Calculations on Ge at the As position in hexagonal Ti<sub>4</sub>AuAsN<sub>2</sub> in P-6m2 (site fraction 1/4) with optB86b-vdW (remark: doubtful: it includes the strain energy of another functional's geometry) yield a substitution energy of 0.52 eV.

Calculations on orthorhombic Zr<sub>6</sub>SnGeSi<sub>2</sub> in Amm2 with DFT (r2SCAN) yield a formation energy of -0.82 eV per atom.

Calculations on the (110) surface of FePt5 in P4/mmm (5.8 Å film) with hybrid DFT (HSE06) yield a density of states within about 0.2 eV of the Fermi level of 0.524 states/eV per atom, a spin polarisation near the Fermi level of -18.52 % and a largest spin moment on one atom of 3.733 μB.

With DFT (r2SCAN), we obtain for the (10-10) trigonal Pt<sub>3</sub>Cu<sub>2</sub> surface in P-3m1 (7.0 Å thick) a surface energy of 2.15 J/m².

With hybrid DFT (HSE06), we obtain for monoclinic NaLi<sub>3</sub>H<sub>4</sub>Se<sub>4</sub> in P2 an electron effective mass of 0.39 electron masses.

With MACE-MPA-0 (machine-learned potential), we obtain for tetragonal Pd<sub>2</sub>NiAu in P4/mmm an elastic constant C44 of 79.65 GPa, a Poisson's ratio (Hill average) of 0.358, a longitudinal speed of sound in a polycrystal of 4.138 km/s, a transverse speed of sound in a polycrystal of 1.944 km/s and an elastic Debye temperature of 263.9 K.

With DD-r²SCANH, we obtain for monoclinic KInP in C2/m a calculated widest gap near the Fermi level of 1.505 eV and a calculated gap between filled and empty levels of 1.505 eV.

Calculations on Te substituting for I in Li3ClI2 in Imm2 (1 in 10) with r²SCAN+D3(BJ)-ATM yield a net spin moment of the cell of 1 μB and a largest spin moment on one atom of 0.477 μB.

Calculations on the neutral Cu vacancy in monoclinic Cu<sub>2</sub>ZnSnSeTe<sub>3</sub> in Cm (supercell size: 32 atoms, reference: pure elements) with PET-MAD-S 1.6 (machine-learned potential) yield a formation energy of 0.31 eV.

With hybrid DFT (HSE06), we obtain for orthorhombic Cr<sub>2</sub>NiB<sub>2</sub> in Immm a density of states within about 0.2 eV of the Fermi level of 0.311 states/eV per atom.

Calculations on the (100) tetragonal Cs<sub>4</sub>Cl<sub>3</sub>Br surface in I4/mmm (10.5 Å thick) with revTPSS yield an ionization energy of 5.66 eV.

With PET-MAD-S 1.6 (machine-learned potential), we obtain for orthorhombic BaScAuS<sub>3</sub> in Cmcm a bulk modulus of 56 GPa.

Calculations on the (100) orthorhombic LiInS<sub>2</sub> surface (13.8 Å thick) with DFT-PBEsol yield a surface energy of 0.54 J/m².

Calculations on a neutral Hg-on-S antisite (next to 3 Hg and 1 Zn) in HgZn2SSe2 in Pm (24-atom cell) with AM05 (remark: doubtful) yield a calculated gap between filled and empty levels of 0.000 eV.

Calculations on rhombohedral Ti<sub>3</sub>Mo<sub>3</sub>Ru<sub>7</sub> in R3m with DFT-PBEsol yield a density of states within about 0.4 eV of the Fermi level of 1.214 states/eV per atom.

With optB88-vdW, we obtain for the (11-20) rhombohedral CdSn<sub>2</sub>As<sub>2</sub> surface in R-3m (4.0 Å thick) a work function of 4.44 eV.

With optB88-vdW, we obtain for Co2Sn3 in P63/mmc (remark: doubtful: it includes the strain energy of another functional's geometry) a formation energy of 0.11 eV per atom.

With HSE12, we obtain for a (100) film of CaPdBi (slab thickness of about 11 Å, indexed in the ordered cell, Bi atoms nearest the surface replaced with In) a calculated band gap of 0.00 eV.

Calculations on the (11-20) hexagonal Y<sub>2</sub>LuScO<sub>6</sub> surface in P-6m2 (7.2 Å thick) with hybrid DFT (HSE06) yield a calculated band gap of 4.12 eV.

Calculations on Rh at the Pd position in monoclinic Zr<sub>2</sub>TiPdNi<sub>3</sub>As<sub>4</sub> in Pm (site fraction 1/4) with hybrid DFT (HSE06) yield a calculated gap between filled and empty levels of 0.000 eV.

With DFT-PBEsol, we obtain for Li at the Si position in FeSi-type RuSi in P2<sub>1</sub>3 (site fraction 1/16) (remark: doubtful) a substitution energy of 1.65 eV.

With hybrid DFT (HSE06), we obtain for a neutral Se vacancy in Li2TlAlSe4 in I-4 (32-atom cell) a calculated widest gap near the Fermi level of 1.937 eV and a calculated gap between filled and empty levels of 1.937 eV.

With DFT-PBEsol, we obtain for Cd at the Mg position in cubic MgAg<sub>2</sub>Zn in Fm-3m (site fraction 1/8) a density of states within about 0.4 eV of the Fermi level of 0.271 states/eV per atom.

With DFT-PBEsol, we obtain for orthorhombic Nb<sub>3</sub>W<sub>6</sub>TaMo<sub>2</sub> in Immm a longitudinal speed of sound in a polycrystal of 5.354 km/s, a transverse speed of sound in a polycrystal of 2.820 km/s and an elastic Debye temperature of 371.5 K.

Calculations on trigonal Ag<sub>2</sub>Cu<sub>2</sub>Al in P3m1 with EAM (force field) yield a bulk modulus of 110 GPa.

With DFT (r2SCAN), we obtain for Ta substituting for Hf in Hf3V2Ge3 in P63/mcm (1 in 12) a lattice constant a of 7.696 Å, a lattice constant c of 5.186 Å, a mean distance from the doped site to its 5 nearest neighbours of 2.689 Å and a change in volume per atom of -0.764 %.

Calculations on Cl substituting for Te (next to 2 Mn and 1 Ti) in a sheet of Ti2MnTe6 (1 in 18) with HISS yield a density of states within about 0.4 eV of the Fermi level of 0.161 states/eV per atom, a spin polarisation near the Fermi level of 41.48 %, a net spin moment of the cell of 11.22 μB and a largest spin moment on one atom of 4.405 μB.

Calculations on the (110) surface of FePd2Cu in P4/mmm (5.8 Å film) with hybrid DFT (HSE06) (remark: doubtful: it includes the strain energy of another functional's geometry) yield a surface energy of 1.43 J/m².

With EAM (force field), we obtain for the (001) monoclinic FePd<sub>3</sub>Au surface in C2/c (9.0 Å thick) a surface energy of 1.44 J/m².

With DFT-PBEsol, we obtain for Sn at the Ga position (next to 3 N) in monoclinic GaAlNAs in Cm (site fraction 1/9) a density of states within about 0.4 eV of the Fermi level of 0.121 states/eV per atom.

Calculations on the (101) tetragonal Ca<sub>5</sub>PdAg<sub>4</sub> surface in P4/mmm (14.1 Å thick) with hybrid DFT (HSE06) (remark: doubtful: it includes the strain energy of another functional's geometry) yield a surface energy of 0.71 J/m².

With DFT-PBEsol, we obtain for trigonal Y<sub>3</sub>PdAg<sub>2</sub> in P-3m1 a volume of 22.2 Å³ per atom.